post-reaction complex of the ligand exchange HfHI3 + SiH4 → HfH2I2 + SiH3I in the gas phase, 2S+1 = 1 by ωB97X-D3(BJ) => Si-I distance (bond that the reaction forms) 2.46 Å, Si-I Mayer bond order (bond that the reaction forms) 1.00